K3Sm(PO4)2 (P21/m); HSE06 (remark: 4f levels left out); theoretical energy band gap 6.8 eV
SrAgCuSe2 (C2/m); r²SCAN; average volume of silver atoms by Bader partitioning 19.7 Å3; average volume of strontium atoms by Bader partitioning 19.6 Å3; average volume of copper atoms by Bader partitioning 15.4 Å3; average volume of selenium atoms by Bader partitioning 29.4 Å3
CsRbPuBr6 (P-31c); r2SCAN+rVV10 shifted to the HSE06 gap; theoretical blueshift of the absorption onset from the bandgap 0.31 eV; direct absorption onset at α = 10 μm⁻¹ 3.11 eV; α at 589 nm (direct transitions only) 0.00 per μm; maximum theoretical PV efficiency for a 0.5-micrometer-thick absorber (direct absorption only) 12.3 %
ordered Hf0.5Zr0.5Ni2 (F-43m); r²SCAN; small-sphere absorption in water over the 400–700 nm range 14 μm²/μm³; small-sphere absorption in water over the 700–1350 nm range 2.5 μm²/μm³
KCeCdCl6 (P-31c); r2SCAN+U; net spin moment 0.1 μB/atom
Cs3Ca2NpSe6 (C2/m), Np-237 Moessbauer spectrometry; r2SCAN+rVV10; Np isomer shift relative to NpAl2 -13 mm/s
Mg5In2Sn (I4/mmm); r²SCAN; imaginary part of the interband dielectric function at 0.5 eV 87; imaginary part of the interband dielectric function at 0.75 eV 46; imaginary part of the interband dielectric function at 1 eV 34; imaginary part of the interband dielectric function at 1.25 eV 38; imaginary part of the interband dielectric function at 1.5 eV 49; imaginary part of the interband dielectric function at 2 eV 26
Ca3RhIn3Ge2 (P-62m); r²SCAN; average volume per atom 23 Å³ per atom
CaBi2MnO6 (R3); r2SCAN+U shifted to the HSE06 gap; static index of refraction (electronic only) 2.44; ion-clamped dielectric constant 5.95; refractive index n (λ = 589 nm) 2.58; birefringence Δn at long wavelengths 0.063; birefringence at 589 nm 0.087; Abbe number V_d 12
C7H4N4S (P21/c); r2SCAN+rVV10; shortest H–N distance 1.05 Å; shortest C–H distance 1.08 Å; shortest C–N distance 1.16 Å; distance between nearest nitrogen atoms 1.29 Å; distance between nearest carbon atoms 1.37 Å; shortest C–S distance 1.70 Å
BaPtZnSn2 (P4/nmm); r²SCAN; N(E_F) with SOC 0.38 per eV per atom
Ag3TaSe3S (R3m); r2SCAN+rVV10; C11 35.7 GPa; C12 15.2 GPa; C13 20.7 GPa; C33 35.1 GPa; C44 15.4 GPa; C14 6.6 GPa
Li3Pb2USe6 (C2/m); r2SCAN+rVV10; effective mass of holes at 8° to the a-axis 0.27 mₑ; hole effective mass along b 0.84 mₑ; hole effective mass at 8° from the c* axis 1.5 mₑ
CaLaB12 (P4/mmm); r²SCAN; unscreened Drude plasma frequency ħω_p 4.07 eV; minimum Drude plasma frequency over polarization directions 3.62 eV; lowest plasmon excitation energy 1.43 eV; spectral width of the transmission window above the plasmon 0.68 eV; absorptance averaged over the solar spectrum in the opaque limit 60 %; luminous transmittance T_lum for a 10 nm thin film 69 %
Ti4SnC2As (P-6m2); r²SCAN; wavelength of the reflectance dip 450 nm; dip reflectance 43 %
K2VH2F8 (P21/c); r2SCAN+U; m_e* (DOS) 19 mₑ; N_c at 300 K 2.1e+21 cm⁻³; CB1–CB2 separation within the CBM spin channel 0.00 eV; energy distance to the bottom of the conduction band of opposite spin 0.71 eV; hole DOS effective mass 18 mₑ; valence-band effective DOS at 300 K 2e+21 cm⁻³
Ca2FeH6 (Fm-3m); r²SCAN; shortest Fe–H distance 1.59 Å; shortest Ca–H distance 2.47 Å
SrCaLa2Pt (P4/mmm); r²SCAN; average volume per atom 39 Å³ per atom
Ba2Cu2SbAs (P-6m2); r2SCAN+rVV10; wavelength of the reflectance dip 410 nm; dip reflectance 32 %
CoIr2 (Cm); r²SCAN; C11 540 GPa; C12 183 GPa; C13 212 GPa; C22 570 GPa; C23 187 GPa; C33 500 GPa
BaCu7Zn5 (Imm2); r²SCAN; unscreened Drude plasma frequency ħω_p 5.03 eV; minimum Drude plasma frequency over polarization directions 4.93 eV; lowest plasmon excitation energy 11.06 eV; plasmonic FOM (−Re ε/Im ε) at 633 nm 1.2; absorptance averaged over the solar spectrum in the opaque limit 27 %; luminous transmittance T_lum for a 10 nm thin film 32 %
Sr3MnTi2O9 (P-3m1); HSE06; largest absolute integrated magnetization in any Mn atomic sphere 2.58 μ_B
SrPtP (P-6m2); r²SCAN; shear modulus 41.0 GPa; Young's modulus 107 GPa; transverse contraction ratio 0.31; density ρ 7.89 g/cc; bulk modulus (K) 88.3 GPa; universal anisotropy 0.34
Hf2NiC (Cmcm); r²SCAN; 5d orbital population per Hf atom (occupied states) 2.9; hafnium 5d band centre (filled states only, Fermi level at zero) -2.98 eV; 3d orbital population per Ni atom (occupied states) 8.8; nickel 3d band centre (filled states only, Fermi level at zero) -2.56 eV; 2p orbital population per C atom (occupied states) 3.4; carbon 2p band centre (filled states only, Fermi level at zero) -3.13 eV
TiMn2Fe (F-43m); r²SCAN; 3d orbital population per Ti atom (occupied states) 3.1; titanium 3d band centre (filled states only, Fermi level at zero) -2.07 eV; 3d orbital population per Mn atom (occupied states) 5.6; manganese 3d band centre (filled states only, Fermi level at zero) -3.15 eV; 3d orbital population per Fe atom (occupied states) 7.0; iron 3d band centre (filled states only, Fermi level at zero) -1.68 eV
TaCoAu (Cmcm); r²SCAN; Co quadrupolar coupling constant C_Q (absolute value) 37.0 MHz; maximum cobalt nuclear quadrupole resonance (NQR) frequency 7.64 MHz
Cs5Au2Br (Cmcm); r²SCAN; mean Bader charge on cesium atoms 0.57 e; mean Bader charge on gold atoms -0.99 e; mean Bader charge on bromine atoms -0.89 e
Sc2PtCu (P4/mmm); r²SCAN; heat of formation -0.8 eV/atom
Cs2Np2O7 (C2/m); r²SCAN; heat of formation -2.8 eV/atom
ZnIn2TeSe3 (P1); r2SCAN+rVV10; Te 5s-band center vs. VBM (occupied states) -10.65 eV; 5p orbital population per Te atom (occupied states) 4.5; Te 5p-band center vs. VBM (occupied states) -2.07 eV; 4p orbital population per Se atom (occupied states) 4.7; Se 4p-band center vs. VBM (occupied states) -2.52 eV
BaIr2GaGe (I4mm); r²SCAN; mean Bader charge on barium atoms 1.30 e; mean Bader charge on iridium atoms -0.84 e; mean Bader charge on gallium atoms 0.28 e; mean Bader charge on germanium atoms 0.11 e
Mg11Pd4In9 (Cmmm); r²SCAN; ρλ product along the least favorable axis 21.6 ×10⁻¹⁶ Ω m²